Calculated properties

| formula | symmetry | system | method | remark | result |
|---|---|---|---|---|---|
| CrTi6C4Al | P-6m2 | +1% biaxial strain in the (0001) plane, other dimensions held | MACE-MPA-0 (machine-learned potential) | - | strain-induced change in total energy 3.449 meV atom⁻¹; mean in-plane stress (negative in compression) 4.298 GPa |
| Ge3Si3N8 | C2 | +2% biaxial strain in the (010) plane, other dimensions held | GGA-PBEsol | - | strain-induced change in total energy 12.60 meV atom⁻¹; mean in-plane stress (negative in compression) 9.455 GPa |
| Rb₄TiPtBr₁₂ | P3̄m1 | +1.6% (0001) biaxial strain | CHGNet 0.3.0+D3(BJ) (machine-learned potential) | - | strain-induced change in total energy 1.412 meV atom⁻¹; mean in-plane stress (negative in compression) 0.441 GPa |
| trigonal Te | - | -1% (0001) biaxial strain | PBE+D3(BJ) | - | strain-induced change in total energy 0.939 meV atom⁻¹; mean in-plane stress (negative in compression) -0.484 GPa |
| ordered MnP₀.₅As₀.₅ | Pmn2₁ | biaxially strained by +3% in the (001) plane, cell otherwise fixed | MACE-MPA-0 (machine-learned potential) | - | strain-induced change in total energy 15.88 meV atom⁻¹; mean in-plane stress (negative in compression) 5.897 GPa |
| Cs2MnTe2 | Ibam | -4.5% uniaxial strain along [010] | MACE-MPA-0 (machine-learned potential) | - | strain-induced change in total energy 6.266 meV atom⁻¹; applied uniaxial stress (σ > 0 for tension) -1.090 GPa |
| Na₅AgF₆ | P2/m | uniaxial [100] strain of +2.4% | PET-MAD-S 1.6 (machine-learned potential) | - | strain-induced change in total energy 1.456 meV atom⁻¹; applied uniaxial stress (σ > 0 for tension) 1.557 GPa |
| NbRu3O8 | Cmmm | -2% biaxial strain in the (100) plane | GFN1-xTB (tight binding) | - | strain-induced change in total energy 9.589 meV atom⁻¹; mean in-plane stress (negative in compression) -6.586 GPa |
| PbSn₄Se₅ | I4/mmm | uniaxial [100] strain of -1.2% | GGA-PBE | - | strain-induced change in total energy 0.735 meV atom⁻¹; applied uniaxial stress (σ > 0 for tension) -0.665 GPa |
| LaTe₃ | - | two-dimensional (2D) nanosheet, -0.5% in-plane biaxial strain | PET-MAD-S 1.6 (machine-learned potential) | - | strain-induced change in total energy 0.652 meV atom⁻¹; average in-plane stress (tensile positive) -0.863 N/m |
| Cd₆Se₅Te | Cm | +1.5% (010) biaxial strain | Stillinger-Weber (force field) | - | strain-induced change in total energy 3.983 meV atom⁻¹; mean in-plane stress (negative in compression) 1.465 GPa |
| ordered MoSe₁.₂₅Te₀.₇₅ | Pm | -1% (001) biaxial strain | PBE+D3(BJ) | - | strain-induced change in total energy 2.591 meV atom⁻¹; mean in-plane stress (negative in compression) -1.961 GPa |
| Sr₂TiSnO₆ | I4/m | -0.5% (001) biaxial strain | PET-MAD-S 1.6 (machine-learned potential) | - | strain-induced change in total energy 0.594 meV atom⁻¹; mean in-plane stress (negative in compression) -1.516 GPa |
| Mg2CdZnO4 | P3m1 | +6.75% shear strain between [1-100] and [0001] | GGA-PBEsol | - | strain-induced change in total energy 5.720 meV atom⁻¹; tangential stress 2.131 GPa |
| Ba₃ZrTi₂O₉ | Cmm2 | +0.8% (100) biaxial strain | PET-MAD-S 1.6 (machine-learned potential) | - | strain-induced change in total energy 1.405 meV atom⁻¹; mean in-plane stress (negative in compression) 2.056 GPa |
| Pb₂SnSSe₂ | Immm | uniaxial [100] strain of -0.75% | GGA-PBEsol | - | strain-induced change in total energy 0.301 meV atom⁻¹; applied uniaxial stress (σ > 0 for tension) -0.452 GPa |
| NbW2Si6 | Fmmm | -1% uniaxial strain along [001] | CHGNet 0.3.0 (machine-learned potential) | - | strain-induced change in total energy 0.508 meV atom⁻¹; applied uniaxial stress (σ > 0 for tension) -1.118 GPa |
| Ti4CN | I-4m2 | -1% biaxial strain in the (001) plane | PET-MAD-S 1.6 (machine-learned potential) | - | strain-induced change in total energy 3.394 meV atom⁻¹; mean in-plane stress (negative in compression) -4.283 GPa |
| BiTeCl | P6₃mc | +1% (0001) biaxial strain | revPBE+D3(BJ) | - | strain-induced change in total energy 1.061 meV atom⁻¹; mean in-plane stress (negative in compression) 0.532 GPa |
| PbSnO₂ | - | two-dimensional (2D) nanosheet, ε = +1.5% along the shortest lattice translation, zero transverse strain | r2SCAN meta-GGA | - | strain-induced change in total energy 0.791 meV atom⁻¹; in-plane uniaxial stress (+ tensile, − compressive) 0.565 N/m |
| Sc2Se2Te | R3m | -1.5% biaxial strain in the (0001) plane | PBE+D3(BJ) | - | strain-induced change in total energy 3.987 meV atom⁻¹; mean in-plane stress (negative in compression) -1.562 GPa |
| ordered ZnS₀.₆₂₅Se₀.₃₇₅ | P3m1 | +1% (0001) biaxial strain | Stillinger-Weber (force field) | - | strain-induced change in total energy 1.712 meV atom⁻¹; mean in-plane stress (negative in compression) 1.308 GPa |
| ordered Ga₀.₇₅Al₀.₂₅Sb | P3m1 | [11̄00]–[112̄0] shear strain: +2.25% | PET-OMAD-S (machine-learned potential) | - | strain-induced change in total energy 1.055 meV atom⁻¹; tangential stress 0.548 GPa |
| ordered Cd₀.₅Zn₀.₅Se | P3m1 | [11̄00]–[0001] shear strain: +1.5% | GGA-PBEsol | - | strain-induced change in total energy 0.303 meV atom⁻¹; tangential stress 0.253 GPa |
| Co₂PdPtNi₂ | P3m1 | uniaxial [0001] strain of -1.6% | SevenNet-0 (machine-learned potential) | - | strain-induced change in total energy 3.060 meV atom⁻¹; applied uniaxial stress (σ > 0 for tension) -4.767 GPa |
| C40 HfSn₂ | - | +2.4% (0001) biaxial strain | PET-OMat-S (machine-learned potential) | - | strain-induced change in total energy 10.95 meV atom⁻¹; mean in-plane stress (negative in compression) 2.983 GPa |
| B6N5P | Cm | +2% biaxial strain in the (010) plane | r2SCAN meta-GGA | - | strain-induced change in total energy 13.68 meV atom⁻¹; mean in-plane stress (negative in compression) 15.39 GPa |
| GaAlAsSb | R3m | +3% biaxial strain in the (0001) plane, other dimensions held | PET-MAD-S 1.6 (machine-learned potential) | - | strain-induced change in total energy 20.02 meV atom⁻¹; mean in-plane stress (negative in compression) 3.887 GPa |
| Al₃PAs₂ | I4̄m2 | uniaxial [001] strain of +1.2% | PET-OMat-S (machine-learned potential) | - | strain-induced change in total energy 0.779 meV atom⁻¹; applied uniaxial stress (σ > 0 for tension) 0.933 GPa |
| WSiC₂ | P3m1 | biaxially strained by -3.6% in the (0001) plane, cell otherwise fixed | r2SCAN meta-GGA | doubtful: it includes the strain energy of another functional's geometry | strain-induced change in total energy 71.58 meV atom⁻¹ |
| tetragonal SrSnO₃ | - | biaxially strained by +3% in the (100) plane, cell otherwise fixed | r2SCAN meta-GGA | - | strain-induced change in total energy 25.97 meV atom⁻¹; mean in-plane stress (negative in compression) 10.01 GPa |
| CoNiCu₂ | Pmm2 | +2% uniaxial deformation along [100], cell otherwise fixed | MACE-MPA-0 (machine-learned potential) | - | strain-induced change in total energy 3.773 meV atom⁻¹; applied uniaxial stress (σ > 0 for tension) 5.119 GPa |